Simulation summary

Compound & Space group & System & Functional & Remark & Result \\
\hline
(CH3)3CNH2 adsorbed on Mo(110) & - & - & rev-vdW-DF2 & - & zero-point energy change on adsorption 0.02 eV; net Bader charge on the adsorbate 0.00 e; work function change on adsorption (one adsorbate per 1.12 nm²) -1.09 eV; highest harmonic wavenumber of the adsorbate 3338 cm-1 \\
amorphous Al₂O₃ with 7.2 OH groups/nm² & - & Si atom (bonded to 3 H and N) of intact adsorbed SiH3(NEt2), coverage = 0.90/nm2 & r2SCAN ΔSCF on r2SCAN+rVV10 geometries & its lab check passed, but had no case like this; one small patch, and a learned potential made the glass; the surface is metastable, as it has a lower form & core-level Si 2p3/2 binding energy (from the vacuum level of the adsorbate-free surface, calibrated to one measured line) 106.76 eV \\
gas-phase reaction MoCl(NH2)4 → MoCl(NH2)3 + NH2 & - & - & a collision-limit estimate on ωB97M-V//PBE0-D3(BJ) & not checked against measurements; a ground state's spin is unsure & log10 of an upper bound on the high-pressure rate constant in s⁻¹ (200 °C) -9.0; log10 of an upper bound on the high-pressure rate constant in s⁻¹ (300 °C) -4.2; log10 of an upper bound on the high-pressure rate constant in s⁻¹ (400 °C) -0.8 \\
dissociation of an isolated PO₂ molecule into PO and O⁻ upon capture of a free electron & - & - & PBE0-D3(BJ)//ωB97X-D3(BJ) & not checked against measurements & thermochemical threshold energy at 0 K 3.78 eV \\
the reaction SiCl3* → SiCl2* + Cl* on Si-terminated ZrSi2(021) (axes c < a < b) & - & - & harmonic transition-state theory on optB88-vdW//rev-vdW-DF2 & the same calculation in rev-vdW-DF2 missed its lab check on barriers; the barrier may be too low, as DFT didn't follow the whole path & log10 of the forward rate constant in s⁻¹ (200 °C) 8.4; log10 of the forward rate constant in s⁻¹ (300 °C) 9.1; log10 of the forward rate constant in s⁻¹ (400 °C) 9.6; log10 of the backward rate constant in s⁻¹ (300 °C, per site at unit coverages) 4.0 \\
ferroelectric orthorhombic HfO₂ & - & tungsten at the hafnium position & r²SCAN & - & Bader charge of the W atom (defect charge +2) 3.15 e; Bader charge of the W atom (defect charge +1) 2.83 e; Bader charge of the W atom (defect charge 0) 2.45 e; Bader charge of the W atom (defect charge -1) 2.02 e; Bader charge of the W atom (defect charge -2) 1.64 e; Bader charge of the W atom (defect charge -3) 1.24 e \\
a-InGaZnO₄ cooled at a rate of 3 × 10¹² K/s & - & O atom (bonded to 4 In; 3.59 Å from the defect) at an O vacancy holding two H (charge +2; as one H on metal and a hydroxyl; the missing O was bonded to 1 In, 1 Ga and 2 Zn; nearest metals Ga at 1.9 Å, Zn at 2.1 Å, Zn at 2.5 Å, In at 2.6 Å and Ga at 3.5 Å) & r²SCAN & not checked against measurements; a learned potential made the glass; includes a lasting rearrangement of the glass; without the cell's charged background, about 0.2 eV higher per unit of positive charge; with the core hole its sign may differ & initial-state O 1s binding-energy shift (relative to its element's mean in the defect-free film) 0.75 eV; initial-state O 1s binding-energy shift (relative to the same atom without the defect) -0.03 eV \\
gaseous Ir(C2H4)2 & - & name: bis(ethylene)iridium & ωB97M-V//ωB97X-D3(BJ) & a ground state's spin is unsure; the ion may have a lower form & change in the cation's energy on relaxing from the neutral's geometry -0.17 eV \\
4H-SiC & #186 & nitrogen interstitial, 4H polytype, charge 0, Cs symmetry, local vibrational mode: the 2nd highest of 4, mostly of atoms other than the defect's N & HSE06 at r2SCAN's lattice & - & harmonic wavenumber 1057 cm-1 \\
gaseous (hexafluoroacetylacetonato)(vinyltrimethylsilane)copper (Cu(hfac)(vtms)) & - & C atom (bonded to 3 H and Si; one of 3 alike), isolated molecule & r2SCAN on r2SCAN+rVV10 geometries & - & Bader charge of C (ground state) -0.67 e; Bader charge of C (with the core hole, counting its charge) -1.38 e; range of the initial-state C 1s shifts over the like atoms (highest less lowest) 0.23 eV \\
the gas-phase dissociative electron attachment e⁻ + ZnMe(OCH2CF3) → Zn(OCH2CF3) + CH3⁻ & - & - & ωB97M-V//ωB97X-D3(BJ) & not checked against measurements & thermochemical threshold energy at 0 K 3.22 eV \\
amorphous indium gallium zinc oxide with an atomic ratio of In:Ga:Zn = 2:1:2 & - & O atom (bonded to 3 In and 1 Zn; 2.66 Å from the defect) at an O vacancy (charge 0; the missing O was bonded to 3 In and 1 Ga; nearest metals Ga at 1.6 Å, In at 1.9 Å, In at 2.4 Å, In at 2.4 Å and Ga at 3.5 Å) & r²SCAN & such values missed their lab check; a learned potential made the glass & quadrupole coupling C_Q of ¹⁷O -1.87 MHz; field-gradient asymmetry η 0.66 \\
single Ir adatom on suspended graphene with a six-atom vacancy formed by removing one hexagonal ring & - & adatom binding site, substrate supercell of 66 atoms & r2SCAN+rVV10 & - & work function (on the atom's side) 4.89 eV \\
SiH2(NHtBu)2 adsorbed on bare CoSi2(111), ending in a Si-Co-Si trilayer & - & coverage 0.91 per nm², intact & rev-vdW-DF2 & not checked against measurements; at best metastable, as a reacted form is lower in r2SCAN+rVV10 & adsorption energy (negative if bound) -0.92 eV \\
bare Ru(0001) slab & - & methoxo(methyl)bis(methylcyclopentadienyl)hafnium adsorbed on a full inhibitor layer of acetylacetone (enol) (bound by Hacac → C5H7O2* + ½ H2; 2.5 per nm²), less one molecule per cell,, 1.57 nm² periodic slab model & transition-state theory on rev-vdW-DF2//r2SCAN+rVV10 & not checked against measurements; with estimated vibrations & Arrhenius activation energy of molecular desorption (250 °C) 0.86 eV; log10 of the rate constant of molecular desorption in s⁻¹ (150 °C) 8.4; log10 of the rate constant of molecular desorption in s⁻¹ (250 °C) 10.4; log10 of the rate constant of molecular desorption in s⁻¹ (350 °C) 11.8 \\
Al₃Sc & #221 & H bound to the Sc vacancy, H adjacent to 4 Al and 1 Sc & r²SCAN & - & Bader charge of H -1.11 e; Bader volume of H 9.1 Å³ \\
N(CH₃)₂ adsorption on Ni-terminated δ-Ni₂Si(100), axes ordered b < a < c & - & - & rev-vdW-DF2 & - & shortest bond from adsorbate N to surface Si 1.84 Å; shortest bond from adsorbate N to surface Ni 2.04 Å; C-H bond length within the adsorbate 1.10 Å; longest C-N bond length within the adsorbate 1.48 Å \\
gaseous InH2(PH3) & - & name: dihydrido(phosphine)indium & binary-encounter-Bethe (BEB) theory on Hartree-Fock orbitals with an ωB97M-V threshold & not checked against measurements & peak total electron-impact ionization cross section 10.1 Å²; electron energy at the peak of the ionization cross section 62 eV \\
gas-phase reaction SiH4 → SiH3 + H & - & - & a collision-limit estimate on ωB97M-V//PBE0-D3(BJ) & not checked against measurements & log10 of an upper bound on the high-pressure rate constant in s⁻¹ (200 °C) -25.4; log10 of an upper bound on the high-pressure rate constant in s⁻¹ (300 °C) -17.9; log10 of an upper bound on the high-pressure rate constant in s⁻¹ (400 °C) -12.7 \\
S⁻ + Sn channel in DEA to gaseous SnS & - & - & CCSD(T)//ωB97X-D3(BJ) & not checked against measurements; an atom's spin-orbit lowering may be too small & thermochemical threshold energy at 0 K 2.79 eV \\
Al & Fm-3m & Mn on Al's site & RPBE & - & local magnetic moment of the Mn defect atom along the cell's 2.79 μB \\
the gas-phase insertion NbCl5 + SiF2 → Nb(SiClF2)Cl4 & - & - & PBE0-D3(BJ)//ωB97X-D3(BJ) & the same calculation in ωB97M-V missed its lab check on transition metals' reaction enthalpies & reaction enthalpy at 298 K -147.3 kJ/mol \\
polar orthorhombic (Pca21) HfO₂ with Ti on 6.25% of the cation sites & - & (111) film, biaxial strain ε = -2%, one quasi-random cation arrangement in a Hf₃₀Ti₂O₆₄ cell & LDA & not checked against measurements & mean static permittivity (at fixed strain) 21.4; static permittivity normal to the film (at fixed strain) 23.0; mean optical permittivity 5.34; static permittivity along the long axis a (at fixed strain) 19.3; static permittivity along b (at fixed strain) 23.6; static permittivity along the polar axis c (at fixed strain) 21.3 \\
gas-phase reaction e + Mo(CO)₅(OH₂) → H₂O⁺ + Mo(CO)₅ + 2e & - & - & B2GP-PLYP-D3(BJ)//ωB97X-D3(BJ) & not checked against measurements & thermochemical threshold energy at 0 K 13.31 eV \\